DFT results

crystal; symmetry; case; functional; remark; result
reaction Ti(N(CH3)2)4* → Ti(CH3NCH2)(N(CH3)2)3* + H* on Si-terminated C49-TiSi2(021) (axes a < c < b); -; -; rev-vdW-DF2; -; "C-H distance in the transition state (breaking bond) 1.75 Å; magnitude of the transition state's imaginary frequency (rigid slab) 856 cm-1; net Bader charge on the adsorbate in the transition state -1.04 e; zero-point correction to the forward barrier -0.19 eV"
HfSi2; Cmcm; jump of one host Hf atom into a neighboring Hf vacancy, 3.58 Å jump with fractional vector 0, -0.21, -0.5; GGA-PBEsol; "not checked against measurements; another atom leaves its site on the way"; energy barrier 5.46 eV
CoSi2(111) without adsorbates, its outer trilayer consisting of one Co plane between two Si planes; -; "surface Si atom (bonded to 4 Co and 2 Si, and to Ta of the adsorbate; 1.5 Å below the adsorbate-free surface's top heavy atom) beside reacted TaCl5 (split into Cl3Ta (on Co and Si), Cl (on Si) and Cl (on Co and Si)), 0.91 nm⁻² coverage"; PBEsol ΔSCF on r2SCAN+rVV10 geometries; "its lab check passed, but had no case like this; other products may be lower"; "core-level Si 2p3/2 binding energy (from the Fermi level, calibrated to one measured line) 99.47 eV; core-level Si 2p3/2 binding-energy shift (relative to the substrate's own line) -0.11 eV"
the gas-phase dissociation OsF2 → OsF + F; -; -; ωB97M-V//ωB97X-D3(BJ); "not checked against measurements; includes a large, rough spin-orbit shift"; bond dissociation energy at 0 K 5.16 eV
the gas-phase reaction MoH2Cp2 + Si(OH)(NH2)3 → MoH(OSi(NH2)3)Cp2 + H2; -; "second reactant: a molecular model of a silanol on nitride; surface modeled: silicon nitride"; PBE0-D3(BJ)//ωB97X-D3(BJ); not checked against measurements; reaction enthalpy at 298 K 27.4 kJ/mol
reaction TiCpCl3* → TiCl3* + (Cp)* on Al-terminated γ-TiAl(110); -; -; harmonic transition-state theory on rev-vdW-DF2; "this method missed its lab check on barriers; DFT didn't follow the whole path; the saddle is mainly another motion than the bond's breaking"; "log10 of the forward rate constant in s⁻¹ (200 °C) 2.4; log10 of the forward rate constant in s⁻¹ (300 °C) 4.0; log10 of the forward rate constant in s⁻¹ (400 °C) 5.2; log10 of the backward rate constant in s⁻¹ (300 °C, per site at unit coverages) 0.7; log10 of the reaction probability per collision from the gas (300 °C) -5.0"
amorphous gallium zinc oxide with an atomic Ga:Zn ratio of 2:1; -; "O atom (bonded to 2 Ga and 2 Zn; 3.12 Å from the defect) at an O vacancy (charge 0; the missing O was bonded to 1 Ga and 2 Zn; nearest metals Zn at 1.3 Å, Ga at 1.8 Å, Zn at 2.8 Å, Ga at 3.0 Å and Zn at 3.1 Å)"; HSE06 on r2SCAN geometries; "such values missed their lab check; a learned potential made the glass; includes a lasting rearrangement of the glass"; quadrupole coupling C_Q of ¹⁷O -2.90 MHz
gas-phase reaction WO2HI → WO2 + HI; -; -; r2SCAN-D4//PBE0-D3(BJ); "not checked against measurements; the saddle lies below the separated products"; activation enthalpy at 298 K (one step) 318.5 kJ/mol
gaseous GeF2Cl; -; name: chlorodifluorogermyl radical; ωB97X-D3(BJ); -; "Ge-F distance (center to ligand) 1.728 Å; Ge-Cl distance 2.134 Å; Cl-Ge-F angle 108 degrees; F-Ge-F angle 105 degrees"
the reaction 2 Ir(CH2CHCH2)(CO)3(g) + 9 Al(CH3)3(g) → Ir2Al9(s) + 33/2 C2H2(g) + 6 CO(g) + 29 H2(g); -; -; RPBE//rev-vdW-DF2; this method missed its lab check, putting depositions too far uphill; "electronic reaction energy 46.74 eV; reaction free energy with each gas at 1 bar (200 °C) 17.93 eV; reaction free energy with each gas at 1 bar (300 °C) 13.19 eV; reaction free energy with each gas at 1 bar (400 °C) 8.39 eV"
NbI4 adsorbed on the (10-12) facet of NbSi2 with Si as the terminating layer; -; -; detailed balance with unit sticking on rev-vdW-DF2; "this method missed its lab check on binding energies; the surface itself rearranges"; "log10 of the desorption rate constant in s⁻¹ (200 °C) -25.1; log10 of the desorption rate constant in s⁻¹ (300 °C) -17.5; log10 of the desorption rate constant in s⁻¹ (400 °C) -12.2"
gaseous AlCl(OtBu)⁻; -; singlet, anion of: (tert-butoxo)chloroaluminium; ωB97X-D3(BJ); -; zero-point energy 3.452 eV
wurtzite AlN(0001) film sandwiched between O-terminated RuO2(100) electrodes under short-circuit conditions; -; single polar domain, 8 cation layers thick, RuO2 (rutile structure) strained to the film's in-plane lattice; RPBE on r2SCAN+rVV10 geometries; "the same calculation in HSE06 missed its lab check; an electrode reconstructed; an interface reacted"; "electron barrier (interface that the polarization points away from) 3.26 eV; electron barrier (interface that the polarization points toward) 1.88 eV; hole barrier (interface that the polarization points away from) 1.04 eV; hole barrier (interface that the polarization points toward) 2.42 eV"
fluorinated m-HfO2(-111) at a coverage of 18.3 F atoms nm⁻²; -; Hf atom (bonded to 4 N, and to 2 F of the surface) of intact adsorbed Hf(NMe2)4, 0.76 nm⁻² coverage; r2SCAN ΔSCF on r2SCAN+rVV10 geometries; "its lab check passed, but had no case like this; the surface is metastable, as it has a lower form; a bond of the surface opens; less sure for a transition metal in a compound"; "core-level Hf 4f7/2 binding-energy shift (relative to the substrate's own line) -0.71 eV; initial-state part of the Hf 4f7/2 shift (relative to the substrate's own line) -0.74 eV; final-state (screening) part of the Hf 4f7/2 shift (relative to the substrate's own line) 0.03 eV"
gas-phase reaction YCp2(NCO) → YCp2 + NCO; -; -; CCSD(T)//PBE0-D3(BJ); "not checked against measurements; the program warned about an electronic state"; bond dissociation enthalpy at 298 K 533.7 kJ/mol
short-circuited Mo(110)/Hf0.5Zr0.5O2(001)/Mo(110) capacitor with a polar Pca2_1 film; -; 8 cation planes thick, ordered alloy, bcc Mo strained to fit the film, abrupt single-domain model, polarization counted from cubic fluorite, with 1/2 O removed and 1/2 N added for each outermost cation at its top interface, polarized away from the top interface, at the interface that the polarization points toward; r2SCAN+rVV10; "not checked against measurements; the film reconstructed here"; "areal density of contacts from the film's O to the electrode's Mo 11.4 per nm²; shortest length of contacts from the film's O to the electrode's Mo 2.11 Å; mean length of contacts from the film's O to the electrode's Mo 2.18 Å; areal density of contacts from the film's Hf to the electrode's Mo 13.9 per nm²; shortest length of contacts from the film's Hf to the electrode's Mo 2.78 Å; mean length of contacts from the film's Hf to the electrode's Mo 3.27 Å"